DFT results

When BaSnZr2O6 (No. 123) is calculated with GGA-PBE, the cell volume per atom is 14.9 A^3/atom. We ran GGA-PBE on ScSnSe2I (No. 119) and found that its B0 is 37 GPa.